Task: estimate the r2SCAN result for Ca$_{12}$SrBa$_{3}$ (space group P4/mmm, no. 123).
Answer: average QTAIM atomic volume of Ba 42.7 Å³, average QTAIM atomic volume of Sr 32.2 Å³ and average QTAIM atomic volume of Ca 50.7 Å³

Task: estimate the r2SCAN result for Zn$_{2}$GeAs$_{3}$ (space group Cc, no. 9).
Answer: average QTAIM atomic volume of Zn 16.0 Å³, average QTAIM atomic volume of Ge 19.3 Å³ and average QTAIM atomic volume of As 27.5 Å³

Q: What does r2SCAN give for Rh$_{4}$Y$_{3}$B$_{4}$C$_{3}$ (space group I4/mmm, no. 139)?
A: The average QTAIM atomic volume of Y is 13.8 Å³, the average QTAIM atomic volume of Rh is 16.3 Å³, the average QTAIM atomic volume of B is 5.6 Å³ and the average QTAIM atomic volume of C is 16.9 Å³.

Q: What does r2SCAN give for GaLaOSe$_{2}$ (space group Pca2$_{1}$, no. 29)?
A: The average QTAIM atomic volume of La is 20.2 Å³, the average QTAIM atomic volume of Ga is 13.7 Å³, the average QTAIM atomic volume of O is 13.6 Å³ and the average QTAIM atomic volume of Se is 31.4 Å³.

Task: estimate the r2SCAN result for ZnTi$_{2}$ScN (space group P4/mmm, no. 123).
Answer: average QTAIM atomic volume of Sc 10.8 Å³, average QTAIM atomic volume of Ti 12.3 Å³, average QTAIM atomic volume of Zn 25.5 Å³ and average QTAIM atomic volume of N 12.4 Å³

Task: estimate the r2SCAN+U result for TiTa2O6 (space group C2/m).
Answer: average QTAIM atomic volume of Ti 8.0 Å³, average QTAIM atomic volume of Ta 9.7 Å³ and average QTAIM atomic volume of O 12.7 Å³

Q: What does r2SCAN give for AlRu$_{3}$Y$_{3}$ (space group Cmcm, no. 63)?
A: The average QTAIM atomic volume of Y is 16.1 Å³, the average QTAIM atomic volume of Ru is 28.0 Å³ and the average QTAIM atomic volume of Al is 12.4 Å³.

Task: estimate the r2SCAN+rVV10 result for PbSnTe2 (space group R-3m).
Answer: average QTAIM atomic volume of Pb 27.8 Å³, average QTAIM atomic volume of Sn 25.8 Å³ and average QTAIM atomic volume of Te 39.1 Å³